First-principles data

Within DFT-PBEsol, Au7Ag2In2 (C2/m) is found to have a density of states within about 0.4 eV of the Fermi level of 0.315 states/eV per atom.
Within DFT-PBEsol, the NpRu2Si2(100) surface (I4/mmm) (8.2 Å film) is found to have a calculated band gap of 0.0 eV.
Within DFT-r2SCAN, a neutral V_C center (next to 4 Nb and 2 Ta) in TiNb4TaC6 (P1) (36-atom cell) is found to have a density of states within about 0.4 eV of the Fermi level of 0.324 states/eV per atom.
A neutral V_Pd center (next to 4 Nb and 8 Pd) in Nb4Pd5 (I4/mmm) (27-atom cell) was studied in r2SCAN+SOC, where its density of states within about 0.4 eV of the Fermi level equals 0.800 states/eV per atom.
Within PBEsol+D3, Hg4ZnSe2Te3 (Imm2) is found to have a calculated band gap of 0.0 eV.
Within MACE-MPA-0+D3(BJ) (machine-learned potential), a 2D sheet of CoC4N2H8O4 (C2/m) (1 layer) is found to have a cleavage energy of 0.4 J/m2.
WS3 (Pm-3m) was studied in PET-OMAD-S (machine-learned potential), where its shear modulus (Hill average) equals 38.51 GPa, its Young's modulus (Hill average) equals 102.4 GPa, its elastic constant C11 equals 226.1 GPa, its elastic constant C12 equals 37.02 GPa, its elastic constant C44 equals 18.94 GPa and its Poisson's ratio (Hill average) equals 0.329.
Cd substituting for Zn in ZnIn2S2Se2 (P1) (1 in 5) was studied in HLE17, where its calculated widest gap near the Fermi level equals 1.852 eV and its calculated gap between filled and empty levels equals 1.852 eV.
Within DFT-PBEsol, Cu2ZrS3 (C2/m) is found to have a shear modulus (Hill average) of 23.87 GPa, a Young's modulus (Hill average) of 63.33 GPa, a Poisson's ratio (Hill average) of 0.327, a longitudinal speed of sound in a polycrystal of 4.385 km/s and a transverse speed of sound in a polycrystal of 2.225 km/s.
Within DFT-PBEsol, a Ga_Hg center (site 1 of 2) in MgCd3Hg2Te6 (P1) (1 in 4) is found to have a substitution energy of 0.3 eV.
The (10-10) surface of Ag5Al (P-3m1) (10.0 Å film) was studied in DFT-PBEsol, where its work function equals 4.3 eV.
Within DFT-PBEsol, an Y_Am center in a sheet of AmOBr (12.5% Y) is found to have a height between the outermost atoms of 5.640 Å, a mean distance from the doped site to its 4 nearest neighbours of 2.222 Å and a change in area per atom of -0.253 %.
A neutral V_Si center (next to 1 Ge and 3 Sn) in Si4GeSn3 (R3) (32-atom cell) was studied in DFT-r2SCAN, where its mean outward shift of the defect site's first shell of neighbours equals -0.485 Å and its largest shift of a host atom equals 0.602 Å.
Within DFT-PBEsol, YTlSSe (P6_3mc) is found to have a bulk modulus of 47 GPa.
PrNiZn (P-62m) was studied in PBEsol+U, where its density of states within about 0.4 eV of the Fermi level equals 0.706 states/eV per atom, its spin polarisation near the Fermi level equals 3.81 % and its largest spin moment on one atom equals 1.949 μB.
PtCo2Ru2Al5 (C2/m) was studied in PET-OMat-S (machine-learned potential), where its bulk modulus equals 157 GPa.